When silicon disulfide (SiS2) in P2_1/c is calculated with ensemble Monte Carlo (on r²SCAN's valleys corrected by HSE06), the drift velocity of electrons in an electric field of 20 kV/cm is 0.29 10⁷ cm/s.